PBE0-D3(BJ) run on gas-phase reaction BBr3(NCMe) → BBr3 + MeCN, NCMe: acetonitrile (remark: this method missed its lab check) finished: bond dissociation enthalpy at 298 K = 54.3 kJ/mol, reaction entropy at 298 K and 1 bar = 152 J/(mol K)
ωB97M(2)//PBE0-D3(BJ) run on gas-phase reaction Ir(C5Me5)(cod) → Ir(cod) + C5Me5, cod: 1,5-cyclooctadiene (remark: not checked against measurements; far from the other functionals) finished: bond dissociation enthalpy at 298 K = 524.8 kJ/mol
r2SCAN-D4//PBE0-D3(BJ) run on the gas-phase reaction MgCl(OtBu) → MgCl + OtBu (remark: not checked against measurements) finished: bond dissociation enthalpy at 298 K = 373.7 kJ/mol
PBE0-D3(BJ) run on the gas-phase reaction RhCp(CO)(PMe3) → RhCp(CO) + PMe3 (remark: not checked against measurements; a ground state's spin is unsure) finished: bond dissociation enthalpy at 298 K = 255.7 kJ/mol, reaction entropy at 298 K and 1 bar = 176 J/(mol K)
PBE0-D3(BJ) run on gas-phase reaction Mg(triaz)2 → Mg(triaz) + triaz, triaz: 1,3-diisopropyltriazenido (remark: not checked against measurements) finished: bond dissociation enthalpy at 298 K = 403.5 kJ/mol, reaction entropy at 298 K and 1 bar = 210 J/(mol K)
r2SCAN-D4//PBE0-D3(BJ) run on gas-phase reaction Co(allyl)(CO)3 → Co(allyl)(CO)2 + CO (remark: this method missed its lab check) finished: bond dissociation enthalpy at 298 K = 132.4 kJ/mol
ωB97M-V//PBE0-D3(BJ) run on gas-phase reaction La(nacnac)3 → La(nacnac)2 + nacnac, nacnac: N,N'-dimethyl-2,4-pentanediiminato (remark: not checked against measurements; the functionals disagree widely) finished: bond dissociation enthalpy at 298 K = 465.4 kJ/mol, Gibbs energy of reaction at 298 K and 1 bar = 400 kJ/mol, Gibbs energy of reaction at 500 K and 1 bar = 354 kJ/mol, Gibbs energy of reaction at 700 K and 1 bar = 309 kJ/mol
ωB97M-V//PBE0-D3(BJ) run on gas-phase reaction FeCpMe(CO)2 → FeMe(CO)2 + Cp (remark: not checked against measurements; unsure, as CCSD(T) disagrees; a ground state's spin is unsure) finished: bond dissociation enthalpy at 298 K = 341.8 kJ/mol, Gibbs energy of reaction at 298 K and 1 bar = 264 kJ/mol, Gibbs energy of reaction at 500 K and 1 bar = 213 kJ/mol, Gibbs energy of reaction at 700 K and 1 bar = 162 kJ/mol
ωB97M(2)//PBE0-D3(BJ) run on the gas-phase reaction TiCl3(SH) → TiCl3 + SH (remark: not checked against measurements) finished: bond dissociation enthalpy at 298 K = 277.9 kJ/mol
r2SCAN-D4//PBE0-D3(BJ) run on gas-phase reaction TiCl3(OMe) → TiCl3 + OMe (remark: not checked against measurements) finished: bond dissociation enthalpy at 298 K = 400.6 kJ/mol
ωB97M-V//PBE0-D3(BJ) run on the gas-phase reaction BMe2(nPr) → BMe2 + nPr (remark: not checked against measurements) finished: bond dissociation enthalpy at 298 K = 425.6 kJ/mol, Gibbs energy of reaction at 298 K and 1 bar = 369 kJ/mol, Gibbs energy of reaction at 500 K and 1 bar = 329 kJ/mol, Gibbs energy of reaction at 700 K and 1 bar = 289 kJ/mol
r2SCAN-D4//PBE0-D3(BJ) run on gas-phase reaction NbF5(OMe2) → NbF5 + Me2O (remark: not checked against measurements) finished: bond dissociation enthalpy at 298 K = 91.6 kJ/mol
r2SCAN-D4//PBE0-D3(BJ) run on gas-phase reaction V(CF3)4 → V(CF3)3 + CF3 (remark: the functionals disagree widely; a species has a lower, rearranged form) finished: bond dissociation enthalpy at 298 K = 241.5 kJ/mol
ωB97M-V//PBE0-D3(BJ) run on gas-phase reaction YF3 → YF2 + F (remark: not checked against measurements) finished: bond dissociation enthalpy at 298 K = 652.4 kJ/mol, Gibbs energy of reaction at 298 K and 1 bar = 612 kJ/mol, Gibbs energy of reaction at 500 K and 1 bar = 584 kJ/mol, Gibbs energy of reaction at 700 K and 1 bar = 555 kJ/mol
ωB97M-V//PBE0-D3(BJ) run on gas-phase reaction TaMe2 → TaMe + Me (remark: a ground state's spin is unsure) finished: bond dissociation enthalpy at 298 K = 297.5 kJ/mol, Gibbs energy of reaction at 298 K and 1 bar = 257 kJ/mol, Gibbs energy of reaction at 500 K and 1 bar = 230 kJ/mol, Gibbs energy of reaction at 700 K and 1 bar = 203 kJ/mol
r2SCAN-D4//PBE0-D3(BJ) run on the gas-phase reaction Sb(NH2)3 → Sb(NH2)2 + NH2 (remark: not checked against measurements) finished: bond dissociation enthalpy at 298 K = 272.6 kJ/mol
PBE0-D3(BJ) run on gas-phase reaction Ti(OMe)4(AsH3) → Ti(OMe)4 + AsH3 (remark: not checked against measurements; a ligand is only loosely held) finished: bond dissociation enthalpy at 298 K = 11.6 kJ/mol, reaction entropy at 298 K and 1 bar = 113 J/(mol K)
ωB97M-V//PBE0-D3(BJ) run on gas-phase reaction CrCp2 → CrCp + Cp (remark: not checked against measurements; a ground state's spin is unsure) finished: bond dissociation enthalpy at 298 K = 376.2 kJ/mol, Gibbs energy of reaction at 298 K and 1 bar = 314 kJ/mol, Gibbs energy of reaction at 500 K and 1 bar = 272 kJ/mol, Gibbs energy of reaction at 700 K and 1 bar = 230 kJ/mol
r2SCAN-D4//PBE0-D3(BJ) run on gas-phase reaction Co(thd)3 → Co(thd)2 + thd, thd: 2,2,6,6-tetramethyl-3,5-heptanedionato (remark: not checked against measurements; the functionals disagree widely) finished: bond dissociation enthalpy at 298 K = 282.6 kJ/mol
CCSD(T)//PBE0-D3(BJ) run on gas-phase reaction Rh(EtCp)(cod) → Rh(EtCp) + cod, cod: 1,5-cyclooctadiene (remark: not checked against measurements) finished: bond dissociation enthalpy at 298 K = 394.4 kJ/mol
ωB97M-V//PBE0-D3(BJ) run on gas-phase reaction TePhCl → TeCl + Ph (remark: not checked against measurements; spin-orbit coupling is treated only roughly) finished: bond dissociation enthalpy at 298 K = 260.8 kJ/mol, Gibbs energy of reaction at 298 K and 1 bar = 214 kJ/mol, Gibbs energy of reaction at 500 K and 1 bar = 180 kJ/mol, Gibbs energy of reaction at 700 K and 1 bar = 147 kJ/mol
CCSD(T)//PBE0-D3(BJ) run on gas-phase reaction P(NMe2)3 → P(NMe2)2 + NMe2 (remark: not checked against measurements) finished: bond dissociation enthalpy at 298 K = 293.7 kJ/mol
CCSD(T)//PBE0-D3(BJ) run on gas-phase reaction GeCl3(NHEt) → GeCl3 + NHEt (remark: not checked against measurements) finished: bond dissociation enthalpy at 298 K = 338.4 kJ/mol
ωB97M-V//PBE0-D3(BJ) run on gas-phase reaction In(dmae) → In + dmae, dmae: 2-dimethylaminoethoxo (remark: not checked against measurements; spin-orbit coupling is treated only roughly) finished: bond dissociation enthalpy at 298 K = 368.2 kJ/mol, Gibbs energy of reaction at 298 K and 1 bar = 328 kJ/mol, Gibbs energy of reaction at 500 K and 1 bar = 300 kJ/mol, Gibbs energy of reaction at 700 K and 1 bar = 271 kJ/mol
PBE0-D3(BJ) run on gas-phase reaction Mo(CO)5(py) → Mo(CO)4(py) + CO, py: pyridine (remark: this method missed its lab check) finished: bond dissociation enthalpy at 298 K = 159.7 kJ/mol, reaction entropy at 298 K and 1 bar = 171 J/(mol K)
ωB97M(2)//PBE0-D3(BJ) run on gas-phase reaction In(NEt2) → In + NEt2 (remark: not checked against measurements; spin-orbit coupling is treated only roughly) finished: bond dissociation enthalpy at 298 K = 249.2 kJ/mol
ωB97M-V//PBE0-D3(BJ) run on gas-phase reaction WCl6 → WCl5 + Cl (remark: spin-orbit coupling is treated only roughly) finished: bond dissociation enthalpy at 298 K = 183.1 kJ/mol, Gibbs energy of reaction at 298 K and 1 bar = 136 kJ/mol, Gibbs energy of reaction at 500 K and 1 bar = 104 kJ/mol, Gibbs energy of reaction at 700 K and 1 bar = 73 kJ/mol
ωB97M(2)//PBE0-D3(BJ) run on gas-phase reaction As(NH2)3 → As(NH2)2 + NH2 (remark: not checked against measurements) finished: bond dissociation enthalpy at 298 K = 303.5 kJ/mol
CCSD(T)//PBE0-D3(BJ) run on gas-phase reaction SnCl3(NEtMe) → SnCl2(NEtMe) + Cl finished: bond dissociation enthalpy at 298 K = 321.9 kJ/mol
CCSD(T)//PBE0-D3(BJ) run on gas-phase reaction GaMe3(SMe2) → GaMe3 + Me2S finished: bond dissociation enthalpy at 298 K = 56.6 kJ/mol
ωB97M-V//PBE0-D3(BJ) run on gas-phase reaction Ti(NMe2)4(OMe2) → Ti(NMe2)4 + Me2O (remark: not checked against measurements; a ligand is only loosely held) finished: bond dissociation enthalpy at 298 K = 14.4 kJ/mol, Gibbs energy of reaction at 298 K and 1 bar = -28 kJ/mol, Gibbs energy of reaction at 500 K and 1 bar = -60 kJ/mol, Gibbs energy of reaction at 700 K and 1 bar = -92 kJ/mol
ωB97M(2)//PBE0-D3(BJ) run on the gas-phase reaction Mo(thd)3 → Mo(thd)2 + thd, thd: 2,2,6,6-tetramethyl-3,5-heptanedionato (remark: not checked against measurements) finished: bond dissociation enthalpy at 298 K = 437.2 kJ/mol